First-principles data

1. WF6 on fluorinated α-Al2O3(0001) with 15.3 bridging F/nm², molecularly adsorbed at 0.73 per nm²: r²SCAN+rVV10 shortest nonbonded distance from adsorbate F to surface F 2.87 Å, largest change in W-F bond length on adsorption 0.001 Å